Sr2CuTaO6 (Fm-3m)
functional: DFT (r2SCAN)
net magnetization: 0.00 μ_B/atom

NbSi$_{2}$Zr (P4/mbm, #127)
functional: DFT (r2SCAN)
net magnetization: 0.00 μ_B/atom

Ni3TeO6 (Pnnm)
functional: r2SCAN+U
net magnetization: 0.00 μ_B/atom

FeTe$_{2}$ (C2/m, #12)
functional: r2SCAN+rVV10
net magnetization: 0.00 μ_B/atom

CeTiGe2 (P21/c)
functional: DFT (r2SCAN)
remark: the magnetic order is undecided
net magnetization: 0.00 μ_B/atom

H$_{6}$K$_{2}$LiMn (Fm$\bar{3}$m, #225)
functional: DFT (r2SCAN)
net magnetization: 0.40 μ_B/atom

Al$_{3}$O$_{24}$Ru$_{4}$ScSr$_{8}$ (Pm$\bar{3}$m, #221)
functional: DFT (r2SCAN)
net magnetization: 0.00 μ_B/atom

CLuMn (P4$_{2}$/mmc, #131)
functional: DFT (PBEsol)
net magnetization: 0.00 μ_B/atom

AlAsMgTe (R3m, #160)
functional: r2SCAN+rVV10
net magnetization: 0.00 μ_B/atom

Ti2FeN (P4/nmm)
functional: DFT (r2SCAN)
remark: the magnetic order is undecided
net magnetization: 0.04 μ_B/atom

RbSc3In3(NO2)F20 (P-1)
functional: DFT (r2SCAN)
net magnetization: 0.00 μ_B/atom

VSi$_{3}$C$_{3}$H$_{2}$S$_{2}$ (P3m1, #156)
functional: DFT (r2SCAN)
remark: the magnetic order is undecided
net magnetization: 0.07 μ_B/atom

F$_{12}$H$_{2}$LiNaTi$_{2}$ (P1, #1)
functional: DFT (r2SCAN)
net magnetization: 0.00 μ_B/atom

F$_{7}$PtTi (P1, #1)
functional: r2SCAN+rVV10
net magnetization: 0.00 μ_B/atom

Ba$_{2}$F$_{7}$Mn (P2$_{1}$/c, #14)
functional: r2SCAN+U
remark: the magnetic order is undecided
net magnetization: 0.40 μ_B/atom

SnNbO3 (R3m)
functional: r2SCAN+rVV10
net magnetization: 0.00 μ_B/atom